Computed values

Ba2CeCu2Te5 (space group C2/m, #12) / r2SCAN+rVV10 / band center ε_3d − E_F of occupied Cu states: -2.26 eV / number of 5s electrons per tellurium atom in filled states: 1.8 / band center ε_5s − E_F of occupied Te states: -10.62 eV / number of 5p electrons per tellurium atom in filled states: 4.9 / band center ε_5p − E_F of occupied Te states: -2.20 eV
ThAsS (space group P4/nmm, #129) / DFT-r2SCAN / band center ε_4p − E_F of occupied As states: -3.57 eV / number of 3p electrons per sulfur atom in filled states: 4.5 / band center ε_3p − E_F of occupied S states: -4.80 eV
Y6GaAs2Se3 (space group C2/m) / DFT-r2SCAN / band center ε_4s − E_F of occupied As states: -11.30 eV / number of 4p electrons per arsenic atom in filled states: 4.0 / band center ε_4p − E_F of occupied As states: -3.16 eV / number of 4p electrons per selenium atom in filled states: 4.7 / band center ε_4p − E_F of occupied Se states: -4.65 eV
Rb3BaCe2S6 (space group C2/m, #12) / r2SCAN+rVV10 / band center ε_4f − E_F of occupied Ce states: -0.84 eV / number of 3p electrons per sulfur atom in filled states: 4.9 / band center ε_3p − E_F of occupied S states: -2.16 eV
Ta2PdSe4S2 (space group C2/m, #12) / r2SCAN+rVV10 / band center ε_3p − E_F of occupied S states: -3.71 eV
KTh2Se6 (space group Immm, #71) / r2SCAN+rVV10 / band center ε_4p − E_F of occupied Se states: -2.77 eV
ZnSnBiSb (space group R3m, #160) / r2SCAN+rVV10 / band center ε_5p − E_F of occupied Sb states: -3.22 eV
Y6As2PTe3 (space group C2/m, #12) / r2SCAN+rVV10 / band center ε_3p − E_F of occupied P states: -3.45 eV / number of 5s electrons per tellurium atom in filled states: 1.6 / band center ε_5s − E_F of occupied Te states: -12.40 eV / number of 5p electrons per tellurium atom in filled states: 4.6 / band center ε_5p − E_F of occupied Te states: -4.02 eV
Na3InBi2 (space group P21/c) / r2SCAN+rVV10 / band center ε_6p − E_F of occupied Bi states: -1.78 eV
CsCoPuSe3 (space group Cmcm) / r2SCAN+rVV10 / band center ε_5f − E_F of occupied Pu states: -1.14 eV / number of 4p electrons per selenium atom in filled states: 4.7 / band center ε_4p − E_F of occupied Se states: -2.84 eV
Y6SbAs3Se2 (space group C2/m, #12) / r2SCAN+rVV10 / band center ε_4s − E_F of occupied As states: -11.35 eV / number of 4p electrons per arsenic atom in filled states: 4.0 / band center ε_4p − E_F of occupied As states: -3.25 eV / number of 4p electrons per selenium atom in filled states: 4.7 / band center ε_4p − E_F of occupied Se states: -4.73 eV
La6Bi3Te2Se (space group C2/m) / r2SCAN+rVV10 / band center ε_6p − E_F of occupied Bi states: -2.31 eV / number of 5s electrons per tellurium atom in filled states: 1.6 / band center ε_5s − E_F of occupied Te states: -12.16 eV / number of 5p electrons per tellurium atom in filled states: 4.4 / band center ε_5p − E_F of occupied Te states: -3.96 eV / number of 4p electrons per selenium atom in filled states: 4.5
MgInBi2 (space group P4/mmm, #123) / r2SCAN+rVV10 / band center ε_6p − E_F of occupied Bi states: -2.91 eV
EuAuP (space group P63/mmc, #194) / DFT-r2SCAN / band center ε_3p − E_F of occupied P states: -3.71 eV
Y5PTe4 (space group I4/mmm) / r2SCAN+rVV10 / band center ε_5p − E_F of occupied Te states: -4.28 eV
La4Bi2PS (space group Imma) / r2SCAN+rVV10 / band center ε_6p − E_F of occupied Bi states: -1.94 eV / number of 3p electrons per phosphorus atom in filled states: 3.8 / band center ε_3p − E_F of occupied P states: -2.58 eV / number of 3p electrons per sulfur atom in filled states: 4.6 / band center ε_3p − E_F of occupied S states: -4.33 eV
La6CSe3S2 (space group C2/m, #12) / r2SCAN+rVV10 / band center ε_4p − E_F of occupied Se states: -4.01 eV / number of 3p electrons per sulfur atom in filled states: 4.5 / band center ε_3p − E_F of occupied S states: -4.61 eV
NaCuUSe4 (space group P21/m, #11) / DFT-r2SCAN / band center ε_4p − E_F of occupied Se states: -2.70 eV
Y4TeS3 (space group P63/mmc, #194) / DFT-r2SCAN / band center ε_3p − E_F of occupied S states: -5.58 eV
YbAgSb (space group Pnma, #62) / DFT-r2SCAN / band center ε_5s − E_F of occupied Sb states: -10.27 eV / number of 5p electrons per antimony atom in filled states: 3.9 / band center ε_5p − E_F of occupied Sb states: -3.29 eV
IrIn6Sb2 (space group P-62m, #189) / r2SCAN+rVV10 / band center ε_5s − E_F of occupied Sb states: -9.18 eV / number of 5p electrons per antimony atom in filled states: 3.3 / band center ε_5p − E_F of occupied Sb states: -3.17 eV
Na2CrHf2Te6 (space group C2/m, #12) / r2SCAN+rVV10 / band center ε_5p − E_F of occupied Te states: -3.34 eV
CuGeSe3 (space group C2/m, #12) / r2SCAN+rVV10 / band center ε_4p − E_F of occupied Se states: -3.21 eV
Y6Ge2AsSe3 (space group C2/m, #12) / r2SCAN+rVV10 / band center ε_4s − E_F of occupied As states: -11.21 eV / number of 4p electrons per arsenic atom in filled states: 4.0 / band center ε_4p − E_F of occupied As states: -3.06 eV / number of 4p electrons per selenium atom in filled states: 4.7 / band center ε_4p − E_F of occupied Se states: -4.54 eV